Within HSE, BaPbCl₂F₂ (P4mm, #99) is found to have a computed min. direct gap of 5.35 eV.
Within HSE, kesterite Cu₂BeSnS₄ is found to have a computed min. direct gap of 1.77 eV.
CdGaAsS (R3m, #160) was studied in HSE, where its computed min. direct gap equals 1.35 eV, its computed energy gap including spin-orbit interaction equals 1.25 eV, its ρ equals 4.99 g cm⁻³ and its energy relative to the most stable decomposition products equals 13 meV per atom.
Ga2Si2O7 (C2/c) was studied in HSE, where its computed min. direct gap equals 5.98 eV and its computed energy gap including spin-orbit interaction equals 5.98 eV.
Na₂HgSnSe₄ (I4̄, #82) was studied in r²SCAN, where its computed min. direct gap equals 1.50 eV.
NaI3O8 (P-4) was studied in HSE, where its computed min. direct gap equals 4.72 eV.
Within r²SCANh, BaAuO₂ (C2/m, #12) is found to have a computed min. direct gap of 2.70 eV, a ρ of 8.48 g cm⁻³ and an energy relative to the most stable decomposition products of 51 meV per atom.
Ag₂TiO₃ (C2/c, #15) was studied in HSE, where its computed min. direct gap equals 2.57 eV.